Computed values

PET-OMat-S (machine-learned potential) predicts that Zn2Cd3SSe4 (space group Imm2) (remark: without LO-TO splitting) has a highest phonon wavenumber at q = 0 (without LO–TO splitting) of 268 cm-1.